First-principles data

At the hybrid DFT (HSE06) level, RbAu₄In₂ [I4/mcm, No. 140] (r2SCAN lattice parameters and atomic positions) shows a product ρλ of resistivity and mean free path (constant mean free path, along a) of 29.0 ×10⁻¹⁶ Ω m², a product ρλ of resistivity and mean free path (constant mean free path, along c) of 12.3 ×10⁻¹⁶ Ω m² and a product ρλ of resistivity and mean free path (constant mean free path, from the conductivity's mean over directions) of 20.0 ×10⁻¹⁶ Ω m². At the DFT (r2SCAN) level, Si at the Hf position in m-hafnium(IV) oxide (charge +1, C1 symmetry, atom: the defect's Si, with 5 O as neighbours) shows a single-atom (Einstein) wavenumber (stiffest axis, with all other atoms held) of 512 cm-1, a single-atom (Einstein) wavenumber (middle axis, with all other atoms held) of 472 cm-1 and a single-atom (Einstein) wavenumber (softest axis, with all other atoms held) of 438 cm-1. According to DFT (LDA), rutile-type TiO₂ with 2 substitutional Al on the Ti sublattice and 1 vacancy on the O sublattice per 8-formula-unit cell (most stable configuration found, (101)-oriented film, -1% in-plane biaxial strain, P1 symmetry) (remark: not checked against measurements) has a strain energy relative to the stress-free cell of 6.3 meV per formula unit and a mean in-plane stress (positive if tensile) of -3.6 GPa. According to r²SCAN with HSE06 band edges, interstitial Si in HfZrO4 [Cmmm] (remark: a lower state may be missing; a further charge may be stable) has a highest stable charge of 4 e and a lowest stable charge of -4 e. According to PBEsol on r²SCAN+rVV10 geometries, rutile TiO2 with 1 B for Ti and 1 F for O in 8 formula units (lowest arrangement found, stress-free, space group P1, the ideal rutile cell's axes a ≤ b) (remark: this method missed its lab check) has an optical permittivity along a of 6.16, an optical permittivity along b of 6.10 and an optical permittivity along c of 7.28. According to r²SCAN on r²SCAN+rVV10 geometries, the adsorbed product of the step N-H* + N-HfCl3* → (N)2HfCl2* + HCl (earlier: HfCl4 binds at N-H and loses Cl as HCl) on β-Si₃N₄(0001) surface with 6.0 NH₂ and 6.0 NH groups per nm² (coverage = 0.67/nm2) (remark: the product may have lower forms) has a shift of the vacuum level by the adsorbate (relative to the adsorbate-free surface) of 1.18 eV. According to DFT (r2SCAN), an O atom (bonded to 3 Ga; 2.58 Å from the defect) at interstitial H (charge -1; as H on metal; nearest metals Ga at 1.7 Å, Ga at 2.0 Å, Zn at 2.9 Å, Ga at 2.9 Å and Ga at 3.4 Å) in a-InGaZnO₄ at a low density of 5.53 g/cm³ (remark: not checked against measurements; a learned potential made the glass; usually not the lowest form at this charge; includes a lasting rearrangement of the glass; without the cell's charged background, about 0.2 eV higher per unit of positive charge; with the core hole its sign may differ) has an initial-state O 1s binding-energy shift (relative to its element's mean in the defect-free film) of 0.46 eV and an initial-state O 1s binding-energy shift (relative to the same atom without the defect) of -0.30 eV. At the ωB97M-V//ωB97X-D3(BJ) level, the gas-phase dissociative electron attachment e⁻ + GeH2(NMe2)2 → GeH(NMe2)2⁻ + H (remark: not checked against measurements) shows a thermochemical threshold energy at 0 K of 1.71 eV. At the transition-state theory on rev-vdW-DF2//r²SCAN+rVV10 level, the reaction MoO2Cl2 → MoO2Cl* + Cl* on amorphous WO3 with 4.1 OH per nm² (a model of tungsten's native oxide) (1.46 nm² cell, gas at 10 Pa) (remark: this method missed its lab check on sticking probabilities; one patch of a glass that a learned potential made; the saddle may be that of another motion; with estimated vibrations) shows a log10 of the rate constant of the reaction from the adsorbed state in s⁻¹ (250 °C) of 10.1. At the harmonic transition-state theory on optB88-vdW//rev-vdW-DF2 level, CH₂NH₂* → CHNH₂* + H* on the Si-terminated NiSi₂(111) surface (remark: the same calculation in rev-vdW-DF2 missed its lab check on barriers) shows a log10 of the forward rate constant in s⁻¹ (200 °C) of 0.5, a log10 of the forward rate constant in s⁻¹ (300 °C) of 2.6, a log10 of the forward rate constant in s⁻¹ (400 °C) of 4.2 and a log10 of the backward rate constant in s⁻¹ (300 °C, per site at unit coverages) of 7.3. According to r²SCAN+rVV10, a free-standing (100) film of 5 cation layers cut from body-centred tetragonal (P42/mnm) ZnO (indexed with a = 5.5 Å, b = 5.5 Å, c = 3.3 Å, no adsorbates) (remark: this method missed its lab check) has a change from the bulk in the spacing between cation layers 1 and 2 (counted from the surface, mean of both faces) of -4.5 % and a change from the bulk in the spacing between cation layers 2 and 3 (counted from the surface, mean of both faces) of -1.1 %. At the r²SCAN-D4//ωB97X-D3(BJ) level, the splitting of a free SbH₂ molecule into neutral SbH and H fragments (remark: not checked against measurements) shows a bond dissociation energy at 0 K of 2.59 eV. At the transition-state theory on optB88-vdW//r²SCAN+rVV10 level, the reaction O-H* + Hf(NMe2)4 → O-Hf(NMe2)3* + HNMe2 (Hf(NMe2)4 = tetrakis(dimethylamido)hafnium) at a full inhibitor layer of butylphosphonic acid (bound by BuPO3H2 + OH* → PC4H10O3* + H2O; 4.5 per nm²) on hydroxylated m-ZrO₂(1̄11) slab carrying 4.5 bridging OH per nm² (1.33 nm² supercell, gas pressure 10 Pa) (remark: not checked against measurements; from a constrained structure, not a true saddle; the final products' energy is unknown; the reference layer relaxed to a lower form; with estimated vibrations) shows a log10 of the net rate per site in s⁻¹, ignoring competing reactions (150 °C) of -132.7, a log10 of the net rate per site in s⁻¹, ignoring competing reactions (250 °C) of -108.9 and a log10 of the net rate per site in s⁻¹, ignoring competing reactions (350 °C) of -92.8. At the HISS level, interstitial hydrogen in amorphous indium gallium zinc oxide (In:Ga:Zn = 2:2:1) (remark: a learned potential made the glass; not checked against measurements; leaves out levels buried in the valence band; some of its traps are shallow in r2SCAN, and may ionise in a larger cell) shows a standard deviation over sites of the filled Kohn-Sham defect level (charge -1, as a hydroxyl beside two trapped electrons) of 0.36 eV. According to r²SCAN+rVV10, the reaction H* + H* → H2(g) (recombinative desorption) at the two atoms of one dimer (Si-H and Si-H) on H-covered Si(001)-2×1, strained by +1.5% in its plane (2.44 nm² cell) (remark: not checked against measurements) has a reaction energy (to the separated products) of 2.21 eV, a reaction energy (to the adsorbed products, before desorption) of 2.17 eV and a desorption energy of the gaseous product of 0.04 eV. At the harmonic transition-state theory on optB88-vdW//rev-vdW-DF2 level, the reaction SiH2I2* → SiH2I* + I* on Si-terminated PtSi(011) (axes b < a < c) precovered with 6.3 Cl per nm² (supercell area of 1.58 nm²) (remark: the same calculation in rev-vdW-DF2 missed its lab check on clean surfaces' barriers; the barrier may be too high, as the path starts above the reactants' lowest state; the layer rearranges into a higher form than its reference, and a lower one may exist) shows a log10 of the reaction probability per collision from the gas (300 °C, if the layer doesn't block it) of -16.2.